Simulation summary

inverse spinel Fe2NiO4 (P4_122, no. 91), temperature: 300, grain: 20 | r²SCAN+U (remark: without scattering by spins) | r2SCAN+U Boltzmann-transport lattice thermal conductivity κl along the highest-κ direction at 300 K 28.32 W/m·K | average κL at 300 K without isotope scattering (r2SCAN+U, phonon BTE) 27.22 W/m·K | lattice thermal conductivity along the a axis at 300 K from the Boltzmann transport equation with r2SCAN+U 26.32 W/m·K | lattice contribution to the thermal conductivity along b at 300 K (Peierls–Boltzmann equation, r2SCAN with a Hubbard U correction) 26.32 W/m·K | r²SCAN+U Boltzmann transport lattice thermal conductivity κ_lat along [001] at 300 K 28.32 W/m·K [lab value: Fe2NiO4 (inverse spinel, Fd-3m): thermal conductivity 3.8 W/(m K) (298 K, approximate value)]
PtVO4 (Cmmm), temperature: 300 | r²SCAN+U (remark: without scattering by spins) | r2SCAN+U Boltzmann-transport lattice thermal conductivity κl along the highest-κ direction at 300 K 75.06 W/m·K | average κL at 300 K without isotope scattering (r2SCAN+U, phonon BTE) 47.74 W/m·K | lattice thermal conductivity along the a axis at 300 K from the Boltzmann transport equation with r2SCAN+U 34.94 W/m·K | lattice contribution to the thermal conductivity along b at 300 K (Peierls–Boltzmann equation, r2SCAN with a Hubbard U correction) 32.26 W/m·K | r²SCAN+U Boltzmann transport lattice thermal conductivity κ_lat along [001] at 300 K 75.06 W/m·K
tetragonal manganese oxide (MnO2) (I4/m, no. 87), temperature: 300 | r²SCAN+U (remark: without scattering by spins) | r2SCAN+U Boltzmann-transport lattice thermal conductivity κl along the highest-κ direction at 300 K 108.89 W/m·K | average κL at 300 K without isotope scattering (r2SCAN+U, phonon BTE) 60.63 W/m·K | lattice thermal conductivity along the a axis at 300 K from the Boltzmann transport equation with r2SCAN+U 36.38 W/m·K | lattice contribution to the thermal conductivity along b at 300 K (Peierls–Boltzmann equation, r2SCAN with a Hubbard U correction) 36.38 W/m·K | r²SCAN+U Boltzmann transport lattice thermal conductivity κ_lat along [001] at 300 K 108.89 W/m·K [lab value: thermal conductivity 0.65 W/(m K) (α, 300 K, n-type, hydrothermally synthesized sample)]
monoclinic dysprosium magnesium rhenium oxide (Dy2MgReO6) (P2_1/c, no. 14), temperature: 300 | r²SCAN+U (remark: without scattering by spins) | r2SCAN+U Boltzmann-transport lattice thermal conductivity κl along the highest-κ direction at 300 K 4.99 W/m·K | average κL at 300 K without isotope scattering (r2SCAN+U, phonon BTE) 4.73 W/m·K | lattice thermal conductivity along the a axis at 300 K from the Boltzmann transport equation with r2SCAN+U 4.77 W/m·K | lattice contribution to the thermal conductivity along b at 300 K (Peierls–Boltzmann equation, r2SCAN with a Hubbard U correction) 4.99 W/m·K | r²SCAN+U Boltzmann transport lattice thermal conductivity κ_lat along [001] at 300 K 4.55 W/m·K
Ca2TaMoO6 (P21/c), temperature: 300, grain: 50 | r²SCAN+U (remark: without scattering by spins) | r2SCAN+U Boltzmann-transport lattice thermal conductivity κl along the highest-κ direction at 300 K 6.76 W/m·K | average κL at 300 K without isotope scattering (r2SCAN+U, phonon BTE) 6.44 W/m·K | lattice thermal conductivity along the a axis at 300 K from the Boltzmann transport equation with r2SCAN+U 6.47 W/m·K | lattice contribution to the thermal conductivity along b at 300 K (Peierls–Boltzmann equation, r2SCAN with a Hubbard U correction) 6.13 W/m·K | r²SCAN+U Boltzmann transport lattice thermal conductivity κ_lat along [001] at 300 K 6.65 W/m·K
triclinic palladium vanadium oxide (PdV2O6) (P-1, no. 2), temperature: 300 | r²SCAN+U | r2SCAN+U Boltzmann-transport lattice thermal conductivity κl along the highest-κ direction at 300 K 7.31 W/m·K | average κL at 300 K without isotope scattering (r2SCAN+U, phonon BTE) 5.70 W/m·K | four-phonon contribution to the total scattering rate of heat-carrying phonons at 300 K (BTE, r2SCAN+U) 17.8 % | r2SCAN+U BTE phonon MFP at 50% thermal conductivity accumulation at 300 K 10.6 nm | lattice thermal conductivity along the a axis at 300 K from the Boltzmann transport equation with r2SCAN+U 5.75 W/m·K | lattice contribution to the thermal conductivity along b at 300 K (Peierls–Boltzmann equation, r2SCAN with a Hubbard U correction) 6.21 W/m·K
α-MgSO4, temperature: 300 | r²SCAN+U+rVV10 | r2SCAN+U Boltzmann-transport lattice thermal conductivity κl along the highest-κ direction at 300 K 14.68 W/m·K | average κL at 300 K without isotope scattering (r2SCAN+U, phonon BTE) 10.85 W/m·K | four-phonon contribution to the total scattering rate of heat-carrying phonons at 300 K (BTE, r2SCAN+U) 9.1 % | r2SCAN+U BTE phonon MFP at 50% thermal conductivity accumulation at 300 K 21.0 nm | lattice thermal conductivity along the a axis at 300 K from the Boltzmann transport equation with r2SCAN+U 14.68 W/m·K | lattice contribution to the thermal conductivity along b at 300 K (Peierls–Boltzmann equation, r2SCAN with a Hubbard U correction) 8.87 W/m·K
monoclinic copper magnesium vanadium oxide (CuMgV2O7) (Cc, no. 9), temperature: 300 | r²SCAN+U (remark: without scattering by spins) | r2SCAN+U Boltzmann-transport lattice thermal conductivity κl along the highest-κ direction at 300 K 2.01 W/m·K | average κL at 300 K without isotope scattering (r2SCAN+U, phonon BTE) 1.58 W/m·K | lattice thermal conductivity along the a axis at 300 K from the Boltzmann transport equation with r2SCAN+U 1.21 W/m·K | lattice contribution to the thermal conductivity along b at 300 K (Peierls–Boltzmann equation, r2SCAN with a Hubbard U correction) 1.61 W/m·K | r²SCAN+U Boltzmann transport lattice thermal conductivity κ_lat along [001] at 300 K 2.01 W/m·K
orthorhombic scandium vanadium oxide (ScVO3) (Ibca, no. 73), temperature: 300 | r²SCAN+U (remark: without scattering by spins) | r2SCAN+U Boltzmann-transport lattice thermal conductivity κl along the highest-κ direction at 300 K 16.75 W/m·K | average κL at 300 K without isotope scattering (r2SCAN+U, phonon BTE) 16.15 W/m·K | lattice thermal conductivity along the a axis at 300 K from the Boltzmann transport equation with r2SCAN+U 16.75 W/m·K | lattice contribution to the thermal conductivity along b at 300 K (Peierls–Boltzmann equation, r2SCAN with a Hubbard U correction) 16.71 W/m·K | r²SCAN+U Boltzmann transport lattice thermal conductivity κ_lat along [001] at 300 K 14.98 W/m·K
Ni4TiGeO8 (Immm), temperature: 300 | r²SCAN+U (remark: without scattering by spins) | r2SCAN+U Boltzmann-transport lattice thermal conductivity κl along the highest-κ direction at 300 K 10.81 W/m·K | average κL at 300 K without isotope scattering (r2SCAN+U, phonon BTE) 8.30 W/m·K | lattice thermal conductivity along the a axis at 300 K from the Boltzmann transport equation with r2SCAN+U 10.81 W/m·K | lattice contribution to the thermal conductivity along b at 300 K (Peierls–Boltzmann equation, r2SCAN with a Hubbard U correction) 6.76 W/m·K | r²SCAN+U Boltzmann transport lattice thermal conductivity κ_lat along [001] at 300 K 6.91 W/m·K
monoclinic CrZnP2O7 (P2_1/c, no. 14), temperature: 300, grain: 50 | r²SCAN+U (remark: without scattering by spins) | r2SCAN+U Boltzmann-transport lattice thermal conductivity κl along the highest-κ direction at 300 K 3.05 W/m·K | average κL at 300 K without isotope scattering (r2SCAN+U, phonon BTE) 2.29 W/m·K | lattice thermal conductivity along the a axis at 300 K from the Boltzmann transport equation with r2SCAN+U 2.64 W/m·K | lattice contribution to the thermal conductivity along b at 300 K (Peierls–Boltzmann equation, r2SCAN with a Hubbard U correction) 2.50 W/m·K | r²SCAN+U Boltzmann transport lattice thermal conductivity κ_lat along [001] at 300 K 2.29 W/m·K
cubic chromium tin sulfide (Cr4SnS8) (F-43m, no. 216), temperature: 300 | r²SCAN+U (remark: without scattering by electrons or spins) | r2SCAN+U Boltzmann-transport lattice thermal conductivity κl along the highest-κ direction at 300 K 13.89 W/m·K | average κL at 300 K without isotope scattering (r2SCAN+U, phonon BTE) 14.14 W/m·K | lattice thermal conductivity along the a axis at 300 K from the Boltzmann transport equation with r2SCAN+U 13.89 W/m·K | lattice contribution to the thermal conductivity along b at 300 K (Peierls–Boltzmann equation, r2SCAN with a Hubbard U correction) 13.89 W/m·K | r²SCAN+U Boltzmann transport lattice thermal conductivity κ_lat along [001] at 300 K 13.89 W/m·K
HfSnO4 (P2/c), temperature: 300 | r²SCAN+U | r2SCAN+U Boltzmann-transport lattice thermal conductivity κl along the highest-κ direction at 300 K 18.48 W/m·K | average κL at 300 K without isotope scattering (r2SCAN+U, phonon BTE) 15.98 W/m·K | four-phonon contribution to the total scattering rate of heat-carrying phonons at 300 K (BTE, r2SCAN+U) 2.7 % | r2SCAN+U BTE phonon MFP at 50% thermal conductivity accumulation at 300 K 74.5 nm | lattice thermal conductivity along the a axis at 300 K from the Boltzmann transport equation with r2SCAN+U 16.80 W/m·K | lattice contribution to the thermal conductivity along b at 300 K (Peierls–Boltzmann equation, r2SCAN with a Hubbard U correction) 12.33 W/m·K
Li3Cr2VO6 (C2/m), temperature: 300 | r²SCAN+U (remark: without scattering by spins) | r2SCAN+U Boltzmann-transport lattice thermal conductivity κl along the highest-κ direction at 300 K 11.41 W/m·K | average κL at 300 K without isotope scattering (r2SCAN+U, phonon BTE) 9.37 W/m·K | lattice thermal conductivity along the a axis at 300 K from the Boltzmann transport equation with r2SCAN+U 11.41 W/m·K | lattice contribution to the thermal conductivity along b at 300 K (Peierls–Boltzmann equation, r2SCAN with a Hubbard U correction) 10.75 W/m·K | r²SCAN+U Boltzmann transport lattice thermal conductivity κ_lat along [001] at 300 K 6.37 W/m·K
orthorhombic lanthanum molybdenum oxide (LaMoO3) (Pnma, no. 62), temperature: 300 | r²SCAN+U (remark: without scattering by spins) | r2SCAN+U Boltzmann-transport lattice thermal conductivity κl along the highest-κ direction at 300 K 5.39 W/m·K | average κL at 300 K without isotope scattering (r2SCAN+U, phonon BTE) 5.28 W/m·K | lattice thermal conductivity along the a axis at 300 K from the Boltzmann transport equation with r2SCAN+U 5.27 W/m·K | lattice contribution to the thermal conductivity along b at 300 K (Peierls–Boltzmann equation, r2SCAN with a Hubbard U correction) 5.01 W/m·K | r²SCAN+U Boltzmann transport lattice thermal conductivity κ_lat along [001] at 300 K 5.39 W/m·K
Mn2Ge3O8 (P4332), temperature: 300 | r²SCAN+U (remark: without scattering by spins) | r2SCAN+U Boltzmann-transport lattice thermal conductivity κl along the highest-κ direction at 300 K 7.34 W/m·K | average κL at 300 K without isotope scattering (r2SCAN+U, phonon BTE) 7.38 W/m·K | lattice thermal conductivity along the a axis at 300 K from the Boltzmann transport equation with r2SCAN+U 7.34 W/m·K | lattice contribution to the thermal conductivity along b at 300 K (Peierls–Boltzmann equation, r2SCAN with a Hubbard U correction) 7.34 W/m·K | r²SCAN+U Boltzmann transport lattice thermal conductivity κ_lat along [001] at 300 K 7.34 W/m·K
orthorhombic FeMnSiO4 (Pnma, no. 62), temperature: 300 | r²SCAN+U (remark: without scattering by spins) | r2SCAN+U Boltzmann-transport lattice thermal conductivity κl along the highest-κ direction at 300 K 4.45 W/m·K | average κL at 300 K without isotope scattering (r2SCAN+U, phonon BTE) 3.60 W/m·K | lattice thermal conductivity along the a axis at 300 K from the Boltzmann transport equation with r2SCAN+U 2.22 W/m·K | lattice contribution to the thermal conductivity along b at 300 K (Peierls–Boltzmann equation, r2SCAN with a Hubbard U correction) 4.45 W/m·K | r²SCAN+U Boltzmann transport lattice thermal conductivity κ_lat along [001] at 300 K 4.09 W/m·K